First-principles data

Task: estimate the rev-vdW-DF2 result for the band of the symmetric C-H stretch of CH3 bonded to Si (2 modes per cell) at the reacting site after the step O-H* + SiMe3(OEt) → O-SiMe2(OEt)* + CH4 on α-cristobalite SiO2(101) with 4.9 single silanols per nm² (1.6 nm² cell) (remark: the product may have lower forms).
Answer: mean length of the bonds involved in the stretch 1.102 angstrom